Computed values

| crystal | space group | case | functional | remark | result |
|---|---|---|---|---|---|
| CaFeO2Cl | C2/m | - | r2SCAN meta-GGA | not the ground state | computed bandgap energy 0.88 eV |
| Ir-Rh compound Ir4Rh | I4/m | (110) face, 4.3 Å thin film | HSE06 hybrid DFT | - | DOS within ~0.2 eV of EF 1.126 states/eV per atom |
| Al5Ge | Cmmm | - | r²SCAN+SOC | - | DOS within ~0.4 eV of EF 0.382 states/eV per atom |
| IrCuAl2 | Cmme | - | SevenNet-l3i5 (machine-learned potential) | - | volume 13.6 Å^3/atom |
| MgAg6Bi | P-6m2 | Au substituting for Ag (site 2 of 2), 1 in 18 | r2SCAN meta-GGA | - | a-axis lattice constant 6.081 Å; c lattice constant 4.773 Å; average bond length at the dopant site (12 nearest neighbors) 3.001 Å; change in average atomic volume 0.024 % |
| Ba3Mg2 | P4/mmm | (101) surface, 4.2 Å film | DFT (PBEsol) | - | vacuum work function 2.63 eV |
| Sr-Au-Ag-Zn compound SrAu2AgZn2 | P-3m1 | (10-10) face, 15.4 Å thin film | r²SCAN+SOC | - | vacuum work function 4.14 eV |
| titanium gallium nitride (Ti6Ga2N) | P4/mmm | - | HSE06 hybrid DFT | - | DOS within ~0.4 eV of EF 0.718 states/eV per atom |
| B2 nickel monoaluminide | Pm-3m | Pd_{Al} defect, sublattice concentration 1/16 | r2SCAN meta-GGA | - | DOS within ~0.4 eV of EF 0.443 states/eV per atom |
| Zr6GeSb2 | P-62m | - | r2SCAN meta-GGA | - | DOS within ~0.2 eV of EF 0.366 states/eV per atom |
| Hf-Co-Au compound Hf3Co2Au3 | P-62m | - | r2SCAN meta-GGA | - | volume 16.8 Å^3/atom |
| Sr-Ca-Au compound SrCa2Au3 | P4/mmm | (101) face, 10.3 Å thin film | MS-B86bl | - | DOS within ~0.2 eV of EF 0.629 states/eV per atom |
| cobalt (Co) | - | thin film exposing the (0001) face, thickness ~10 Å, Fe replacing the outermost Co atoms | PBEsol+DMFT | - | largest paramagnetic-state d-shell local moment at long times 1.935 μ_B; max. d-shell μ_inst 2.475 μ_B; m*/m_band 2.854 |
| YRhZn | P-62m | (10-10) surface, 12.2 Å film | r2SCAN meta-GGA | - | vacuum work function 3.08 eV |
| LaCuS2 | P3m1 | (11-20) surface, 6.1 Å film | DFT (PBEsol) | - | computed minimum direct band gap 1.575 eV |
| hafnium cobalt silicide (HfCoSi) | Pnma | (001) face, 14.0 Å thin film | HSE06 hybrid DFT | doubtful: it includes the strain energy of another functional's geometry | surface energy γ 2.92 J/m2 |
| HfZr5In6 | Immm | Ta substituting for Zr (site 3 of 3), 1 in 15 | r2SCAN meta-GGA | - | a-axis lattice constant 4.416 Å; lattice parameter b 8.887 Å; c lattice constant 13.26 Å; average bond length at the dopant site (12 nearest neighbors) 3.091 Å; change in average atomic volume -0.740 % |
| β-tellurium trioxide | - | Pd_{Te} defect, sublattice concentration 1/8 | DFT-LDA | - | net spin magnetization integrated over the cell 2 μ_B; largest atomic spin magnetic moment 0.312 μ_B |
| HfSeTe | C2/m | - | MS0 | - | DOS within ~0.2 eV of EF 0.079 states/eV per atom |
| SrMgAl2Si2 | P-3m1 | - | DFT (PBEsol) | - | formation energy per atom -0.24 eV atom⁻¹ |
| FePt4 | I4/m | - | SevenNet-l3i5 (machine-learned potential) | - | formation energy per atom -0.10 eV atom⁻¹ |
| magnesium selenate (MgSeO4) | Pnma | H_{O} defect (site 3 of 3), sublattice concentration 1/32 | r2SCAN meta-GGA | - | net spin magnetization integrated over the cell 1 μ_B; largest atomic spin magnetic moment 0.328 μ_B |
| CsSr2SbO5 | Immm | - | mBJ | - | lowest photon energy hν with α ≥ 10 μm⁻¹ 5.100 eV; optical reflectivity at a wavelength of 589 nm 8.403 %; refractive index at 589 nm 1.816; extinction coefficient κ (λ = 589 nm) 0.000; refractive index at 193 nm 1.986; extinction coefficient κ (λ = 193 nm) 0.156 |
| NiAu2Ag3Pd6In3 | Cm | - | r2SCAN meta-GGA | - | volume 17.0 Å^3/atom |